With r2SCAN+D3(BJ), we obtain for a Ge substitutional on N (Ge_N) in orthorhombic SrNbNO2 (Ima2) (sublattice concentration 1/6) (remark: doubtful) a total spin magnetic moment of the cell of 0.500 Bohr magnetons and a maximum local spin moment of 0.132 Bohr magnetons.
With MACE-MPA-0 (machine-learned potential), we obtain for tetragonal CaRh2GaSi (P4/nmm) a volume of 17.5 A^3/atom.
Calculations on the (110) facet of tetragonal VNi (P4/mmm) (film 5.3 angstroms in thickness) with r²SCAN yield an average nearest-neighbor distance of 2.445 Å, a slab thickness between the outermost nuclei of 3.422 Å and a minimum nearest-neighbour distance of 2.431 Å.
Calculations on orthorhombic K2PtSb2 (Cmcm) with PET-MAD-S 1.6 (machine-learned potential) yield a formation enthalpy of -0.57 eV/atom.
With HSE06, we obtain for the (11-20) facet of rhombohedral KCaBr3 (R-3) (film 7.6 angstroms in thickness) an ionization potential (IP) of 7.54 eV.
With HSE06, we obtain for a (001) film of CdHfF6 (about 8 Å thick, with Cl for the outermost F) an electron affinity χ of 4.00 eV.
With HSE06, we obtain for the (010) facet of orthorhombic LaO2 (Immm) (film 13.2 angstroms in thickness) a calculated direct band gap of 4.681 eV.
Calculations on an Au substitutional on Pd (Au_Pd) in tetragonal NbRh2Pd (P4/mmm) (sublattice concentration 1/8) with r²SCAN yield an a-axis lattice constant of 3.953 Å, a c-axis length of 3.792 Å, a mean distance between the dopant and its 12 nearest neighbours of 2.779 Å and a volume change per atom of 0.502 %.